Th<sub>2</sub>CCl<sub>3</sub> (space group C2/m, No. 12) was studied in r2SCAN+rVV10, where its n-type DOS effective mass equals 5.4 m₀, its N<sub>c</sub> at room temperature equals 3.1e+20 cm⁻³, its energy difference between the first and second conduction bands equals 0.06 eV, its hole mass equals 2.4 m₀, its density of states effective mass of holes equals 7.2 m₀ and its hole effective density of states (Nv) at room temperature equals 4.9e+20 cm⁻³.